First-principles data

Q: What does r²SCAN+rVV10 with HSE06 band edges give for yttrium indium oxide (112̄0) (P6₃cm) with a potassium magnesium fluoride (110) (Pm3̄m) overlayer?
A: The VBM of the film relative to the substrate is -3.61 eV and the CBM of the film relative to the substrate is 2.61 eV.

Q: What does r²SCAN+rVV10 with HSE06 band edges give for gallium nitride (110) (F4̄3m) with a Si₃Ge(112) (P4̄m2) [diamond structure (110)] overlayer?
A: The VBM of the film relative to the substrate is 2.13 eV and the CBM of the film relative to the substrate is -0.0448 eV.

Task: estimate the r²SCAN+rVV10 with HSE06 band edges result for cadmium diphosphide (100) (Pna2₁) with a beryllium selenide (110) (F4̄3m) overlayer.
Answer: VBM of the film relative to the substrate -0.546 eV and CBM of the film relative to the substrate 0.672 eV

Task: estimate the r²SCAN+rVV10 with HSE06 band edges result for R-3m Sr3P2O8(0001) on P-3m1 SnS2(0001).
Answer: VBM of the film relative to the substrate 0.976 eV and CBM of the film relative to the substrate 6.23 eV

Q: What does r²SCAN+rVV10 with HSE06 band edges give for silicon(111) (Fd3̄m) with a RbO(011) (Immm) overlayer?
A: The VBM of the film relative to the substrate is -0.400 eV and the CBM of the film relative to the substrate is 1.98 eV.

Q: What does r²SCAN+rVV10 with HSE06 band edges give for P-4m2 InGaSb2(001) [zincblende (100)] on P42/mnm FeF2(001)?
A: The VBM of the film relative to the substrate is 1.50 eV and the CBM of the film relative to the substrate is -2.10 eV.

Q: What does r²SCAN+rVV10 with HSE06 band edges give for I41/amd ZrSiO4(100) on R-3m NaErS2(0001) (remark: 4f levels left out)?
A: The VBM of the film relative to the substrate is -4.81 eV and the CBM of the film relative to the substrate is -1.46 eV.

Q: What does r²SCAN+rVV10 with HSE06 band edges give for titanium dioxide (110) (P4₂/mnm) with an InGaSb₂(100) (P4̄m2) [zincblende (110)] overlayer?
A: The VBM of the film relative to the substrate is 3.16 eV and the CBM of the film relative to the substrate is -0.100 eV.

Q: What does r²SCAN+rVV10 with HSE06 band edges give for copper gallium telluride (110) (I4̄2d) with a Na₃OCl(110) (Pm3̄m) overlayer?
A: The VBM of the film relative to the substrate is -1.42 eV and the CBM of the film relative to the substrate is 1.04 eV.

Task: estimate the r²SCAN+rVV10 with HSE06 band edges result for I-42d CdGeAs2(110) on P-421m BaS3(001).
Answer: VBM of the film relative to the substrate 1.42 eV and CBM of the film relative to the substrate -0.580 eV

Q: What does r²SCAN+rVV10 with HSE06 band edges give for nickel fluoride (100) (P4₂/mnm) with a strontium orthovanadate (011̄2) (R3̄m) overlayer?
A: The VBM of the film relative to the substrate is 0.563 eV and the CBM of the film relative to the substrate is -0.193 eV.

Q: What does r²SCAN+rVV10 with HSE06 band edges give for ceria(110) (Fm3̄m) with a copper aluminum diselenide (110) (I4̄2d) overlayer?
A: The VBM of the film relative to the substrate is 2.07 eV and the CBM of the film relative to the substrate is 0.899 eV.

Task: estimate the r²SCAN+rVV10 with HSE06 band edges result for xenon(100) (Fm3̄m) with a gallium(II) sulfide (0001) (P6₃/mmc) overlayer.
Answer: VBM of the film relative to the substrate 1.96 eV and CBM of the film relative to the substrate -2.74 eV

Q: What does r²SCAN+rVV10 with HSE06 band edges give for molybdenum ditelluride (0001) (P6₃/mmc) with a SrCuAs(0001) (P6₃/mmc) overlayer, coincidence cell 2?
A: The VBM of the film relative to the substrate is 0.663 eV and the CBM of the film relative to the substrate is -0.0207 eV.

Q: What does r²SCAN+rVV10 with HSE06 band edges give for Ga₄GeO₈(001) (C2/m) with a tellurium(101̄0) (P3₁21) overlayer?
A: The VBM of the film relative to the substrate is 3.98 eV and the CBM of the film relative to the substrate is 0.140 eV.

Task: estimate the r²SCAN+rVV10 with HSE06 band edges result for Pnma SrY2O4(001) on Fm-3m SrF2(111).
Answer: VBM of the film relative to the substrate 3.30 eV and CBM of the film relative to the substrate -0.465 eV